{"compound": "monoclinic HfO₂", "system": "pair made of substitutional Sc on the Hf site and substitutional Ta on the Hf site, ground-state structure at each charge state q", "method": "HSEsol", "remark": "not checked against measurements", "defect relaxation volume in charge state +1 at E_F = E_VBM [Å³]": -4.4, "defect relaxation volume in charge state +1 at E_F = E_CBM [Å³]": -2.6}
{"compound": "4H-SiC", "system": "pair made of substitutional B on the C site and substitutional Ga on the Si site, ground-state structure at each charge state q", "method": "HSE06", "remark": "not checked against measurements", "defect relaxation volume in charge state -1 at E_F = E_VBM [Å³]": 9.1, "defect relaxation volume in charge state -1 at E_F = E_CBM [Å³]": 8.7, "formation energy shift per percent of tensile biaxial (001) strain, q = -1, at E_F = E_V [meV/%]": -176, "dE_f/dε for uniaxial stress ∥ [100] (ε > 0 in tension, q = -1, E_F = E_VBM, min. over orientations) [meV/%]": -114, "strain coefficient of the formation energy (tension positive) for uniaxial loading along [100] with free lateral relaxation, most positive over orientations, charge -1, Fermi level at E_V [meV/%]": -47}
{"compound": "C-type Y₂O₃", "system": "pair made of substitutional Si on the Y site and substitutional Zr on the Y site, ground-state structure at each charge state q", "method": "DD-r2SCAN", "remark": "not checked against measurements", "relaxation volume of the defect with charge 0 [Å³]": -9.6, "(dE_f/dε_∥)_min over orientations, (001) biaxial strain, tension positive, q = 0 [meV/%]": 23, "biaxial strain coefficient of the defect formation energy ((001) plane, tensile positive), highest value over all orientations, charge state 0 [meV/%]": 140, "dE_f/dε for uniaxial stress ∥ [110] (ε > 0 in tension, q = 0, min. over orientations) [meV/%]": -45, "strain derivative of the defect formation energy for uniaxial stress along [110] (tensile strain positive), charge state 0, maximum over defect orientations [meV/%]": 136}
{"compound": "ordered Hf₀.₅Zr₀.₅O₂", "space_group": "No. 7", "system": "pair made of substitutional Al on the Zr site and substitutional Si on the Hf site, ordered alloy, lowest-energy configuration for each charge state", "method": "DD-r2SCAN", "remark": "not checked against measurements", "defect relaxation volume in charge state -1 at E_F = E_VBM [Å³]": -6.3, "defect relaxation volume in charge state -1 at E_F = E_CBM [Å³]": -8.5, "formation energy shift per percent of tensile biaxial (001) strain, q = -1, at E_F = E_V [meV/%]": 121, "formation energy strain slope, uniaxial tension ∥ [100], q = -1, E_F − E_VBM = 0 [meV/%]": -65}
{"compound": "rutile SnO₂", "space_group": "No. 136", "system": "pair made of substitutional F on the O site and substitutional Ga on the Sn site, ground-state structure at each charge state q", "method": "r2SCAN", "remark": "not checked against measurements", "relaxation volume of the defect with charge 0 [Å³]": -4.2, "dE_f/dε for biaxial strain in the (001) plane, tension positive, q = 0 [meV/%]": 52, "∂E_form/∂ε for [100] uniaxial loading with free lateral relaxation, tensile strain positive, charge 0 [meV/%]": 10}
{"compound": "α-quartz GeO₂", "space_group": "No. 152", "system": "pair made of substitutional F on the O site and substitutional Hf on the Ge site, ground-state structure at each charge state q", "method": "HSE06", "remark": "not checked against measurements", "defect relaxation volume in charge state +1 at E_F = E_VBM [Å³]": 13.0, "defect relaxation volume in charge state +1 at E_F = E_CBM [Å³]": 21.9, "formation energy shift per percent of tensile biaxial (001) strain, q = +1, at E_F = E_V [meV/%]": -31, "dE_f/dε for uniaxial stress ∥ [100] (ε > 0 in tension, q = +1, E_F = E_VBM, min. over orientations) [meV/%]": -36, "strain coefficient of the formation energy (tension positive) for uniaxial loading along [100] with free lateral relaxation, most positive over orientations, charge +1, Fermi level at E_V [meV/%]": 36}
{"compound": "AlN", "system": "pair made of substitutional Hf on the Al site and substitutional Ti on the Al site, ground-state structure at each charge state q", "method": "DD-r2SCAN", "remark": "the spin is unsure; not checked against measurements", "defect relaxation volume in charge state -1 at E_F = E_VBM [Å³]": 16.6, "defect relaxation volume in charge state -1 at E_F = E_CBM [Å³]": 9.5, "formation energy shift per percent of tensile biaxial (001) strain, q = -1, at E_F = E_V [meV/%]": -473, "dE_f/dε for uniaxial stress ∥ [100] (ε > 0 in tension, q = -1, E_F = E_VBM, min. over orientations) [meV/%]": -197, "strain coefficient of the formation energy (tension positive) for uniaxial loading along [100] with free lateral relaxation, most positive over orientations, charge -1, Fermi level at E_V [meV/%]": -128}
{"compound": "monoclinic ZrO₂", "system": "pair made of substitutional La on the Zr site and an interstitial H atom, ground-state structure at each charge state q", "method": "r2SCAN", "remark": "not checked against measurements", "defect relaxation volume in charge state -2 at E_F = E_VBM [Å³]": 16.5, "defect relaxation volume in charge state -2 at E_F = E_CBM [Å³]": 16.3, "formation energy shift per percent of tensile biaxial (001) strain, q = -2, at E_F = E_V [meV/%]": -232, "formation energy strain slope, uniaxial tension ∥ [100], q = -2, E_F − E_VBM = 0 [meV/%]": -120}
{"compound": "Si", "system": "pair made of substitutional N and substitutional S, ground-state structure at each charge state q", "method": "r2SCAN", "relaxation volume of the defect with charge 0 [Å³]": -22.2, "dE_f/dε for biaxial strain in the (001) plane, tension positive, q = 0 [meV/%]": 170, "dE_f/dε for uniaxial stress ∥ [110] (ε > 0 in tension, q = 0, min. over orientations) [meV/%]": 9, "strain derivative of the defect formation energy for uniaxial stress along [110] (tensile strain positive), charge state 0, maximum over defect orientations [meV/%]": 150}
{"compound": "Ge", "system": "pair made of substitutional N and a lattice vacancy, ground-state structure at each charge state q", "method": "r2SCAN", "relaxation volume of the defect with charge 0 [Å³]": -33.3, "(dE_f/dε_∥)_min over orientations, (001) biaxial strain, tension positive, q = 0 [meV/%]": 169, "biaxial strain coefficient of the defect formation energy ((001) plane, tensile positive), highest value over all orientations, charge state 0 [meV/%]": 244, "dE_f/dε for uniaxial stress ∥ [110] (ε > 0 in tension, q = 0, min. over orientations) [meV/%]": 9, "strain derivative of the defect formation energy for uniaxial stress along [110] (tensile strain positive), charge state 0, maximum over defect orientations [meV/%]": 231}
{"compound": "α-Al₂O₃", "system": "pair made of substitutional Mg on the Al site and substitutional Mg on the Al site, ground-state structure at each charge state q", "method": "HSEsol", "remark": "not checked against measurements", "relaxation volume of the defect with charge 0 [Å³]": 9.8}
{"compound": "monoclinic Ga₂O₃", "system": "pair made of substitutional Zn on the Ga site and an O vacancy defect, ground-state structure at each charge state q", "method": "HSE06", "remark": "not checked against measurements", "defect relaxation volume in charge state +1 at E_F = E_VBM [Å³]": 4.3, "defect relaxation volume in charge state +1 at E_F = E_CBM [Å³]": 11.8, "formation energy shift per percent of tensile biaxial (001) strain, q = +1, at E_F = E_V [meV/%]": -58, "formation energy strain slope, uniaxial tension ∥ [100], q = +1, E_F − E_VBM = 0 [meV/%]": 28}
{"compound": "GaN", "system": "pair made of substitutional Mg on the Ga site and substitutional S on the N site, ground-state structure at each charge state q", "method": "r2SCAN", "remark": "not checked against measurements", "relaxation volume of the defect with charge 0 [Å³]": 14.3, "dE_f/dε for biaxial strain in the (001) plane, tension positive, q = 0 [meV/%]": -310, "∂E_form/∂ε for [100] uniaxial loading with free lateral relaxation, tensile strain positive, charge 0 [meV/%]": -105}
{"compound": "cubic Sc2O3", "space_group": "Ia-3", "system": "Al on Sc's site next to a vacancy of O, in its lowest form at each charge", "method": "DD-r2SCAN", "remark": "not checked against measurements", "defect relaxation volume in charge state +2 at E_F = E_VBM [Å³]": -5.3, "defect relaxation volume in charge state +2 at E_F = E_CBM [Å³]": -2.7, "lower bound over defect orientations of the formation energy change per unit tensile biaxial strain in the (001) plane, charge +2, Fermi level at VBM [meV/%]": 57, "(dE_f/dε_∥)_max over orientations, (001) biaxial strain, tension positive, q = +2, E_F = E_VBM [meV/%]": 81, "dE_f/dε for uniaxial stress ∥ [110] (ε > 0 in tension, q = +2, E_F = E_VBM, min. over orientations) [meV/%]": -25, "strain coefficient of the formation energy (tension positive) for uniaxial loading along [110] with free lateral relaxation, most positive over orientations, charge +2, Fermi level at E_V [meV/%]": 80}
{"compound": "zinc-blende GaAs", "space_group": "F-43m", "system": "Be on Ga's site next to a vacancy of As, in its lowest form at each charge", "method": "DD-r2SCAN", "defect relaxation volume in charge state +2 at E_F = E_VBM [Å³]": 10.6, "defect relaxation volume in charge state +2 at E_F = E_CBM [Å³]": 47.1, "formation energy shift per percent of tensile biaxial (001) strain, q = +2, at E_F = E_V [meV/%]": -57, "dE_f/dε for uniaxial stress ∥ [110] (ε > 0 in tension, q = +2, E_F = E_VBM, min. over orientations) [meV/%]": -32, "strain coefficient of the formation energy (tension positive) for uniaxial loading along [110] with free lateral relaxation, most positive over orientations, charge +2, Fermi level at E_V [meV/%]": -24}